When Pd8Ga2P [P4/mmm] is calculated with r2SCAN, the CIELAB lightness L* is 84, the CIE a* is -2, the CIELAB b* is 4 and the chroma C* is 5. We ran r2SCAN on Mg3Cu2 [R-3] and found that its optical reflectivity R at 450 nm is 84 %, its optical reflectivity R at 550 nm is 88 %, its optical reflectivity R at 633 nm is 89 % and its optical reflectivity R at 650 nm is 89 %. When LaPtZn4 [Pmma] is calculated with r2SCAN, the ρλ along the worst axis is 22.5 ×10⁻¹⁶ Ω m². When Na2C6O6S2Cl4·2H2O [P2_1/c] is calculated with r2SCAN + spin-orbit coupling, the r²SCAN bandgap including SOC is 3.15 eV. We ran r2SCAN+rVV10 on K2ZrTeSe2 [Cmcm] and found that its computed VBM–CBM gap is 1.14 eV. We ran r2SCAN on ZrPdAg [I4mm] (remark: metallic, and in good metals electrons carry most of the heat) and found that its electronic thermal conductivity at 300 K from the Wiedemann–Franz law (PBEsol) is 41 W m⁻¹ K⁻¹, its bulk-to-shear modulus ratio is 2.76, its speed of sound (longitudinal) is 4.74 km s⁻¹, its transverse wave speed cT is 2.35 km s⁻¹, its average speed of sound is 2.63 km s⁻¹, its ΘD is 299 K and its minimum phonon thermal conductivity is 0.77 W m⁻¹ K⁻¹. When ZnSb (Pbca) is measured, the band gap is 0.56 eV (orthorhombic, 0 K). We ran HSE06 on orthorhombic ZnSb [Pbca] and found that its computed Eg (direct) is 0.94 eV, its computed band gap with SOC is 0.60 eV and its computed lowest direct energy gap with spin–orbit effects is 0.91 eV. We ran r2SCAN shifted to the HSE06 gap on RaScF5 [Cmcm] and found that its zero-frequency electronic refractive index is 1.59, its ε∞ is 2.52, its index of refraction n for 589 nm light is 1.60, its optical birefringence (λ → ∞) is 0.035, its birefringence at 589 nm is 0.036 and its reciprocal dispersive power is 84. We ran r2SCAN on Y2Rh3Ga5 [Ibam] and found that its optical reflectivity R at 450 nm is 41 %, its optical reflectivity R at 550 nm is 48 %, its optical reflectivity R at 633 nm is 52 % and its optical reflectivity R at 650 nm is 53 %. We ran r2SCAN on Pd8Au2Al [C2/m] and found that its Bader partial charge averaged over Pd sites is -0.19 e, its Bader partial charge averaged over Au sites is -0.14 e and its Bader partial charge averaged over Al sites is 1.83 e. When Ba3Sr2Mg3 [Immm] is calculated with r2SCAN, the G-modulus is 10.0 GPa, the Young's modulus E is 24.4 GPa, the Poisson's ratio (μ) is 0.22, the ρ is 2.98 g/cm³, the modulus of hydrostatic compression is 14.6 GPa and the universal anisotropy index (5G_V/GR + KV/KR − 6) is 0.79. When Cs2Li2TiS4 [P42/mcm] is calculated with r2SCAN+rVV10, the conduction-band density-of-states effective mass is 1.8 m_0, the conduction band effective density of states Nc at 300 K is 5.9e+19 cm^-3, the E_CB2 − E_CB1 is 0.00 eV, the hole mass is 1.5 m_0, the hole DOS effective mass is 2.3 m_0 and the VB effective density of states at 300 K is 8.8e+19 cm^-3. We ran HSE06 on CsPH2Cl8 [P-1] and found that its computed Eg (direct) is 3.52 eV and its computed band gap with SOC is 3.36 eV. We ran r2SCAN on CaZnGe [P4/nmm] and found that its formation energy per atom is -0.57 eV atom⁻¹. When CaMgBe2H8 [P-3] is calculated with r2SCAN, the calcium electric field gradient (Vzz) is 0.069 ×10²¹ V/m², the quadrupole asymmetry parameter for calcium is 0.00, the magnitude of the Ca quadrupole coupling constant is 0.068 MHz, the highest pure quadrupole resonance frequency of calcium is 0.015 MHz, the magnesium electric field gradient (Vzz) is -1.09 ×10²¹ V/m² and the quadrupole asymmetry parameter for magnesium is 0.00. When the 155Gd Mössbauer spectrum of Gd2W2O9 [P-1] is calculated with r2SCAN, the mean IS (vs. SmPd3 source) is 0.64 mm/s. When GdCrO4 [I4_122] is calculated with r2SCAN+U, the Bader partial charge averaged over Gd sites is 2.25 e, the Bader partial charge averaged over Cr sites is 2.11 e and the Bader partial charge averaged over O sites is -1.09 e. We ran r2SCAN+rVV10 on K3Sc2TiTe6 [C2/m] and found that its largest on-site spin moment (sphere-integrated) is 0.92 μ_B. We ran r2SCAN on La7Rh2Ge2 [Imm2] and found that its cell volume per atom is 28.9 Å3/atom. We ran r2SCAN on VCr2Mn [Immm] and found that its bare Drude plasma energy is 3.01 eV, its smallest eigenvalue of the unscreened plasma frequency tensor is 2.45 eV, its energy of the lowest plasmon mode is 11.41 eV, its solar absorptance αs (opaque) is 45 %, its luminous transmittance of a 10 nm thick film is 17 % and its energy width ΔE of the hyperbolic window is 0.00 eV. When BiCoRuO6 [P312] is calculated with r2SCAN+U, the Ru 4d electron count per atom (filled states) is 5.5, the DOS-weighted average of E − EF over occupied Ru 4d states is -4.43 eV, the O 2p electron count per atom (filled states) is 4.9 and the DOS-weighted average of E − EF over occupied O 2p states is -3.61 eV. We ran r2SCAN+U on Mg30FeCrO32 [Pmmm] and found that its Fe 3d electron count per atom (filled states) is 6.2, its band center ε_3d − E_VBM of occupied Fe states is -5.18 eV, its Cr 3d electron count per atom (filled states) is 4.5, its band center ε_3d − E_VBM of occupied Cr states is -2.73 eV, its O 2p electron count per atom (filled states) is 5.5 and its band center ε_2p − E_VBM of occupied O states is -5.68 eV. We ran r2SCAN+U shifted to the HSE06 gap on PbBiFeTiO6 [Imm2] and found that its zero-frequency electronic refractive index is 2.34, its ε∞ is 5.49, its index of refraction n for 589 nm light is 2.44, its optical birefringence (λ → ∞) is 0.024, its birefringence at 589 nm is 0.028 and its reciprocal dispersive power is 18. We ran r2SCAN+rVV10 on BaMgPd [Cmcm] and found that its nearest-neighbour Mg–Pd distance is 2.69 angstrom and its nearest-neighbour Ba–Pd distance is 3.33 angstrom.